Computed values

| crystal | symmetry | system | observed | functional | remark | result |
|---|---|---|---|---|---|---|
| Ag2TeO4 | C2/m | 300 K | - | r²SCAN | - | lattice thermal conductivity 4.6 W/(m K); isotopically pure lattice thermal conductivity 4.7 W/(m K); lattice thermal conductivity in 100 nm grains 4.0 W/(m K); lattice thermal diffusivity 1.9 mm²/s; isochoric heat capacity 2.50 MJ/(m³ K); heat capacity weighted anharmonic linewidth percent of frequency 2.9 |
| NiCo2F6 | P42/mnm | at 600 K | - | r2SCAN+U | - | lattice thermal conductivity (a) 4.2 W/(m K); lattice thermal conductivity (b) 4.2 W/(m K); lattice thermal conductivity (c) 6.9 W/(m K) |
| SrCuScS3 | Cmcm | 600 K | - | r²SCAN | - | lattice thermal conductivity (a) 2.0 W/(m K); lattice thermal conductivity (b) 1.1 W/(m K); lattice thermal conductivity (c) 1.2 W/(m K) |
| MgZrPd2Sb2 | I-42d | at 600 K | - | r²SCAN | - | lattice thermal conductivity (a) 3.9 W/(m K); lattice thermal conductivity (b) 3.9 W/(m K); lattice thermal conductivity (c) 3.9 W/(m K) |
| RuAl2 | I4/mmm | 600 K | - | r²SCAN | - | lattice thermal conductivity 11 W/(m K); isotopically pure lattice thermal conductivity 11 W/(m K); lattice thermal conductivity in 100 nm grains 8.7 W/(m K); lattice thermal diffusivity 3.8 mm²/s; isochoric heat capacity 2.90 MJ/(m³ K); heat capacity weighted anharmonic linewidth percent of frequency 1.5 |
| CoMn3O8 | P63mc | at 300 K | - | r2SCAN+U | - | lattice thermal conductivity (a) 33 W/(m K); lattice thermal conductivity (b) 33 W/(m K); lattice thermal conductivity (c) 30 W/(m K) |
| hexagonal tungsten bronze-type AlF3 | - | 300 K | AlF3 (phase not stated): thermal conductivity = 0.31 W/(m K) (cross-plane, 0.194-0.544 um film on sapphire) | r²SCAN | - | lattice thermal conductivity 11 W/(m K); isotopically pure lattice thermal conductivity 11 W/(m K); lattice thermal conductivity in 100 nm grains 8.8 W/(m K); lattice thermal diffusivity 4.4 mm²/s; isochoric heat capacity 2.51 MJ/(m³ K); heat capacity weighted anharmonic linewidth percent of frequency 1.2 |
| Ba2PtZrO6 | Fm-3m | 600 K | - | r²SCAN | - | lattice thermal conductivity 4.2 W/(m K); isotopically pure lattice thermal conductivity 4.3 W/(m K); lattice thermal conductivity in 100 nm grains 3.3 W/(m K); lattice thermal diffusivity 1.5 mm²/s; isochoric heat capacity 2.81 MJ/(m³ K); heat capacity weighted anharmonic linewidth percent of frequency 3.5 |
| Ca2CrNbO6 | P2_1/c | 300 K | - | r2SCAN+U | - | lattice thermal conductivity (a) 7.3 W/(m K); lattice thermal conductivity (b) 6.7 W/(m K); lattice thermal conductivity (c) 7.4 W/(m K) |
| calcite-type ScBO3 | R-3c | at 600 K | - | r²SCAN | - | lattice thermal conductivity (a) 8.8 W/(m K); lattice thermal conductivity (b) 8.8 W/(m K); lattice thermal conductivity (c) 8.0 W/(m K) |
| ordered MgTe0.8Se0.2 | P3m1 | 300 K | - | r2SCAN+rVV10 | - | lattice thermal conductivity 7.5 W/(m K); isotopically pure lattice thermal conductivity 7.8 W/(m K); lattice thermal conductivity in 100 nm grains 4.0 W/(m K); lattice thermal diffusivity 6.2 mm²/s; isochoric heat capacity 1.22 MJ/(m³ K); heat capacity weighted anharmonic linewidth percent of frequency 1.1 |
| MgGaAlTe4 | I-4 | 600 K | - | r2SCAN+rVV10 | - | lattice thermal conductivity (a) 1.8 W/(m K); lattice thermal conductivity (b) 1.8 W/(m K); lattice thermal conductivity (c) 2.5 W/(m K) |
| L12 MnNi3 | - | 600 K | - | r²SCAN | metallic, and in good metals electrons carry most of the heat; by PBEsol, their part is 130 W/(m K) at 300 K; the lattice part leaves out scattering by electrons, so may be too high | lattice thermal conductivity 15 W/(m K); isotopically pure lattice thermal conductivity 16 W/(m K); lattice thermal conductivity in 100 nm grains 13 W/(m K); lattice thermal diffusivity 4.2 mm²/s; isochoric heat capacity 3.62 MJ/(m³ K); heat capacity weighted anharmonic linewidth percent of frequency 1.2 |
| Rb2Sn(IO3)6 | R-3 | 600 K | - | r²SCAN | - | lattice thermal conductivity (a) 0.86 W/(m K); lattice thermal conductivity (b) 0.86 W/(m K); lattice thermal conductivity (c) 0.89 W/(m K) |
| MnFeS2 | P-4m2 | at 300 K | - | r2SCAN+rVV10 | - | lattice thermal conductivity (a) 15 W/(m K); lattice thermal conductivity (b) 15 W/(m K); lattice thermal conductivity (c) 2.5 W/(m K) |
| InCrSe3 | Pnma | 600 K | - | r2SCAN+rVV10 | - | lattice thermal conductivity 2.8 W/(m K); isotopically pure lattice thermal conductivity 2.8 W/(m K); lattice thermal conductivity in 100 nm grains 1.9 W/(m K); lattice thermal diffusivity 1.8 mm²/s; isochoric heat capacity 1.57 MJ/(m³ K); heat capacity weighted anharmonic linewidth percent of frequency 2.6 |
| jadeite (NaAlSi2O6) | C2/c | 600 K | - | r²SCAN | - | lattice thermal conductivity (a) 4.0 W/(m K); lattice thermal conductivity (b) 4.3 W/(m K); lattice thermal conductivity (c) 5.8 W/(m K) |
| CaIr(BO3)2 | R-3 | 600 K | - | r²SCAN | - | lattice thermal conductivity (a) 7.1 W/(m K); lattice thermal conductivity (b) 7.1 W/(m K); lattice thermal conductivity (c) 3.0 W/(m K) |
| Cu2MgCr4S8 | R-3m | at 300 K | - | r²SCAN | - | lattice thermal conductivity (a) 2.7 W/(m K); lattice thermal conductivity (b) 2.7 W/(m K); lattice thermal conductivity (c) 3.0 W/(m K) |
| Zn2VO4 | Imma | 300 K | - | r2SCAN+U | - | lattice thermal conductivity 6.8 W/(m K); isotopically pure lattice thermal conductivity 6.9 W/(m K); lattice thermal conductivity in 100 nm grains 4.5 W/(m K); lattice thermal diffusivity 2.2 mm²/s; isochoric heat capacity 3.06 MJ/(m³ K); heat capacity weighted anharmonic linewidth percent of frequency 3.6 |
| CaVF4 | C2/c | 300 K | - | r2SCAN+U | - | lattice thermal conductivity 2.9 W/(m K); isotopically pure lattice thermal conductivity 2.9 W/(m K); lattice thermal conductivity in 100 nm grains 2.5 W/(m K); lattice thermal diffusivity 1.0 mm²/s; isochoric heat capacity 2.80 MJ/(m³ K); heat capacity weighted anharmonic linewidth percent of frequency 4.5 |
| Ru2O5 | C2/m | at 600 K | - | r²SCAN | - | lattice thermal conductivity 14 W/(m K); isotopically pure lattice thermal conductivity 14 W/(m K); lattice thermal conductivity in 100 nm grains 8.7 W/(m K); lattice thermal diffusivity 4.6 mm²/s; isochoric heat capacity 3.04 MJ/(m³ K); heat capacity weighted anharmonic linewidth percent of frequency 2.1 |
| Ca2Cu3O5 | Cmmm | at 300 K | - | r²SCAN | - | lattice thermal conductivity 6.6 W/(m K); isotopically pure lattice thermal conductivity 6.6 W/(m K); lattice thermal conductivity in 100 nm grains 5.4 W/(m K); lattice thermal diffusivity 2.3 mm²/s; isochoric heat capacity 2.92 MJ/(m³ K); heat capacity weighted anharmonic linewidth percent of frequency 3.4 |
| Ba2HOAt | C2/m | 300 K | - | r2SCAN+rVV10 | - | lattice thermal conductivity 1.4 W/(m K); isotopically pure lattice thermal conductivity 1.4 W/(m K); lattice thermal conductivity in 100 nm grains 1.1 W/(m K); lattice thermal diffusivity 1.2 mm²/s; isochoric heat capacity 1.19 MJ/(m³ K); heat capacity weighted anharmonic linewidth percent of frequency 2.5 |